Computed values

formula  space group  theory  layer spacing in the crystal [Å]  shortest contact between layers [Å]
AuRh2Ba8  C2/m  r²SCAN+rVV10  7.65  4.52
Ta2Te3  C2/m  r²SCAN+rVV10  7.33  3.82
Sb3PoBr7  Cm  r²SCAN+rVV10  6.46  3.57
Cd2BrCl3  Pm  r²SCAN+rVV10  5.97  3.70